Computed values

Within PET-OMat-S (machine-learned potential), a (110)-oriented surface of SrAuBi in #216 (5.0 Å thick) is found to have a surface energy σ of 0.47 J m-2.

Zr2MoGe2 in P4/mbm was studied in vdW-DF3-opt2 (remark: doubtful: it includes the strain energy of another functional's geometry), where its heat of formation equals -0.71 eV per atom.

Within r²SCAN+rVV10+SOC, W4Mo3 in #160 is found to have an electronic density of states near the Fermi level (within about 0.2 eV) of 0.451 states/eV per atom.

La3N2S in #164 was studied in PBEsol, where its mean atomic volume equals 20.1 Å3/atom.

Within HSE06, the (110) surface of Ba2TbSbO6 in Fm-3m (8.9 Å film) is found to have a largest local magnetic moment (spin contribution) of 5.874 Bohr magnetons.

Within HSE06, a (001)-oriented surface of CaBi2O4 in #12 (12.2 Å thick) is found to have a computed lowest direct bandgap of 3.392 eV.

Within PBEsol, CuNi3V4O14 in #1 (remark: doubtful) is found to have a mean atomic volume of 12.9 Å3/atom.

Within r²SCAN+SOC, MgGeP2 in I-42d is found to have a computed largest eigenvalue gap in the neighborhood of the Fermi level of 1.729 eV and a computed E_LUMO − E_HOMO of 1.729 eV. Measurements on MgGeP2 (sphalerite, F-43m) find a band gap of 2.0 eV.

Within WC, a (010)-oriented surface of PbSnS2 in #59 (11.7 Å thick) is found to have an electron affinity (EA) of 3.38 eV.

Within SOGGA, Ba5Rh2Au in #69 is found to have an electronic density of states near the Fermi level (within about 0.4 eV) of 0.663 states/eV per atom.

Al at the Pb position in scrutinyite (PbO2) (site fraction 1/8) was studied in LDA, where its total spin moment per cell equals 1.074 Bohr magnetons and its largest local magnetic moment (spin contribution) equals 0.493 Bohr magnetons.

Bi at the Se position (site 5 of 5) in Pt5S3Se5Te2 in #156 (20% Bi substitution) was studied in r²SCAN+rVV10, where its electronic density of states near the Fermi level (within about 0.4 eV) equals 0.275 states/eV per atom.

Within PBEsol, the (10-11) surface of V2Mo3 in R-3m (10.8 Å film) is found to have a computed electronic band gap of 0.00 eV.

C14 TiZn2 in #194 was studied in PBEsol+DMFT, where its largest long-lived d-shell local moment in the paramagnetic state equals 0.760 Bohr magnetons and its largest instantaneous d-electron local moment equals 1.863 Bohr magnetons.

Within PBEsol, the (100) surface of SnGe3 in C2 (16.7 Å film, hydrogen-capped) is found to have an IP of 4.28 eV.

Within PET-OMAD-S (machine-learned potential), S at the Se position in Ge3SeTe2 in #156 (site fraction 1/4) is found to have a substitution energy of 0.05 eV.